Computed values

r2SCAN+rVV10 run on diboron tetrafluoride (space group P21/c), (10-2) surface plane finished: specific surface energy = 0.16 J/m2
DFT-r2SCAN run on La3ZnSi3 (space group Cmcm), (021) surface finished: specific surface energy = 0.88 J/m2
r2SCAN+rVV10 run on HfZn (space group Pm-3m), (100) surface finished: specific surface energy = 2.34 J/m2
DFT-r2SCAN run on Hf3Co8Cu intermetallic (space group R3m), (01-12) surface plane finished: specific surface energy = 2.52 J/m2
r2SCAN+rVV10 run on thallium tantalum selenide (space group I-43m), (310) surface plane finished: specific surface energy = 0.37 J/m2
DFT-r2SCAN run on potassium holmium copper selenide (KHo2CuSe4) (space group Cmcm), (001) surface plane finished: specific surface energy = 0.47 J/m2
r2SCAN+rVV10 run on wurtz-stannite MgCu2SiS4, (010) surface plane finished: specific surface energy = 0.41 J/m2
DFT-r2SCAN run on barium copper arsenide (Ba3Cu4As4) (space group C2/m), (111) surface plane (remark: perhaps lowered by a distortion) finished: specific surface energy = 0.62 J/m2